| crystal | space group | case | method | remark | result |
|---|---|---|---|---|---|
| Mg3Hf2 | R-3m | (11-20) surface, 11.1 Å film | r²SCAN+SOC | doubtful: it includes the strain energy of another functional's geometry | surface energy γ 1.36 J/m² |
| cubic YPd3S4 | Pm-3n | substitutional P impurity at the S site (P_S), 1 of 16 replaced | HSE | - | DOS near E_F (about ±0.4 eV) 0.234 states/eV per atom |
| triclinic Ta2Sn3Se10 | P-1 | substitutional In impurity at the Sn site (In_Sn) (site 1 of 2), 1 of 6 replaced | rVV10 | - | DOS near E_F (about ±0.4 eV) 0.340 states/eV per atom |
| hexagonal Sc3FeGa3Sn2 | P-62m | (10-10)-oriented surface, thickness t = 6.0 Å | GGA-PBEsol | - | electron work function 4.06 eV |
| MnTiF6 | Fm-3m | (001) surface, 4.0 Å film | GGA-PBEsol | - | magnetic moment 0.62 μB/atom |
| SrCa2Au3 | P4/mmm | (110) surface, 7.7 Å film | HISS | doubtful | DOS near E_F (about ±0.2 eV) 0.635 states/eV per atom |
| tetragonal MgIn4Ga4 | I4/mmm | (001)-oriented surface, thickness t = 7.1 Å | GGA-PBEsol | - | ⟨d_NN⟩ 2.907 angstrom; vertical distance between the film's topmost and bottommost nuclei 4.993 angstrom; closest atom–atom distance 2.725 angstrom |
| orthorhombic Cu5Ge | Cmmm | (100)-oriented surface, thickness t = 5.5 Å | r²SCAN | - | electron work function 4.65 eV |
| CmAs | - | (001) surface slab, thickness ca. 12 Å, Cm → Y substitution at the outermost Cm positions | GGA-PBEsol | - | magnetic moment 1.75 μB/atom |
| triclinic GaAl2N2As | P1 | - | v2-sregTM | - | DOS near E_F (about ±0.4 eV) 0.056 states/eV per atom |
| tetragonal Mn2ZnGa | P4/mmm | - | GGA-PBEsol | - | DOS near E_F (about ±0.4 eV) 0.577 states/eV per atom; spin polarization ratio near the Fermi energy -27.82 %; highest spin moment of any atom 2.644 μB |
| orthorhombic Ca2AuN | Cmcm | (110)-oriented surface, thickness t = 3.4 Å | r²SCAN | - | surface energy γ 0.88 J/m² |